Simulation summary

β-Ga2O3 (C2/m) with Cl on 2.78% of the O sites (1.6×10²¹ cm⁻³), periodic array of neutral dopants, site beside 3 Ga (1 of them tetrahedral), at the undoped r2SCAN lattice, site symmetry m, no spin-orbit coupling; r2SCAN meta-GGA (remark: the same calculation in HSE06 missed its lab check); calculated change in Eg with doping (host-like valence edge to host-like conduction edge): -0.004 eV
Si:N (Fd-3m, 3.12 at.% substitutional, N_N = 1.5×10²¹ cm⁻³), without spin-orbit coupling, r2SCAN cell size and shape kept as before doping, periodically spaced neutral dopants, local point group 3m; HSE06 on r2SCAN geometries (remark: not checked against measurements; another form is close in energy, and other methods may prefer it; other states lie between the host-like edges); calculated change in Eg with doping (host-like valence edge to host-like conduction edge): 0.051 eV; calculated energy gap between the highest occupied and lowest unoccupied bands of the doped cell on the k-point mesh: 0.620 eV
InGaZnO4 (R3m) with Zr on 25% of the Ga sites (3.1×10²¹ cm⁻³), crystal with Ga and Zn in separate layers, periodic array of neutral dopants, at the undoped r2SCAN lattice, no spin-orbit coupling; TASK on r2SCAN geometries (remark: the same calculation in HSE06 missed its lab check); calculated change in Eg with doping (host-like valence edge to host-like conduction edge): 0.139 eV
Se-substituted InAs (F-43m, 3.7% Se occupancy on the As site, 6.6×10²⁰ cm⁻³), without spin-orbit coupling, r2SCAN+rVV10 cell size and shape kept as before doping, periodically spaced neutral dopants; TASK on r2SCAN geometries (remark: the same calculation in HSE06 missed its lab check); calculated change in Eg with doping (host-like valence edge to host-like conduction edge): -0.028 eV
Y-substituted ZnO (P63mc, Zn-site dopant fraction 6.25%, dopant concentration 2.6×10²¹ cm⁻³), neutral dopants in a periodic supercell, undoped r2SCAN lattice parameters, without SOC; r2SCAN meta-GGA (remark: the same calculation in HSE06 missed its lab check); calculated change in Eg with doping (host-like valence edge to host-like conduction edge): 0.006 eV
H-substituted ZnO (P63mc, O-site dopant fraction 6.25%, dopant concentration 2.6×10²¹ cm⁻³), without spin-orbit coupling, r2SCAN cell size and shape kept as before doping, periodically spaced neutral dopants, local point group 3m; HSE06 on r2SCAN geometries (remark: this method missed its lab check; another form is close in energy, and other methods may prefer it); calculated change in Eg with doping (host-like valence edge to host-like conduction edge): 0.250 eV
GaN (P63mc) with Be on 2.08% of the Ga sites (9.2×10²⁰ cm⁻³), periodic array of neutral dopants, at the undoped r2SCAN lattice, no spin-orbit coupling; LAK on r2SCAN geometries (remark: the same calculation in HSE06 missed its lab check); calculated change in Eg with doping (host-like valence edge to host-like conduction edge): 0.002 eV
InP (space group F-43m) doped with C to 1.2×10²¹ cm⁻³ (6.25% substitution of P), without spin-orbit coupling, r2SCAN+rVV10 cell size and shape kept as before doping, periodically spaced neutral dopants; r2SCAN meta-GGA (remark: the same calculation in HSE06 missed its lab check); calculated change in Eg with doping (host-like valence edge to host-like conduction edge): -0.197 eV
1.0×10²¹ cm⁻³ B-doped SiC (polytype 4H, P63mc, C-site dopant fraction 2.08%), neutral dopant in a periodic supercell, quasi-cubic site with 4 Si neighbors, undoped r2SCAN lattice parameters, 3m site symmetry, without SOC; LAK on r2SCAN geometries (remark: the same calculation in HSE06 missed its lab check; another form is close in energy, and other methods may prefer it); calculated change in Eg with doping (host-like valence edge to host-like conduction edge): -0.149 eV
Ge-substituted InP (F-43m, 3.12% Ge occupancy on the P site, 6.1×10²⁰ cm⁻³), without spin-orbit coupling, r2SCAN+rVV10 cell size and shape kept as before doping, periodically spaced neutral dopants; TASK on r2SCAN geometries (remark: the same calculation in HSE06 missed its lab check); calculated change in Eg with doping (host-like valence edge to host-like conduction edge): -0.129 eV
ZnO (P63mc) with Zr on 2.08% of the Zn sites (8.8×10²⁰ cm⁻³), periodic array of neutral dopants, at the undoped r2SCAN lattice, no spin-orbit coupling; LAK on r2SCAN geometries (remark: the same calculation in HSE06 missed its lab check); calculated change in Eg with doping (host-like valence edge to host-like conduction edge): -0.006 eV
bulk Ge (Fd-3m) containing Pb_Ge defects at a site fraction of 1.56% (6.8×10²⁰ cm⁻³), neutral dopants arranged periodically, fixed undoped r2SCAN cell, without spin-orbit interaction, E$_{c}$ evaluated at L; r2SCAN meta-GGA (remark: the same calculation in HSE06 missed its lab check; other states lie between the host-like edges; the band edge that is followed isn't the host's outermost in this method); calculated change in Eg with doping (host-like valence edge to host-like conduction edge): -0.037 eV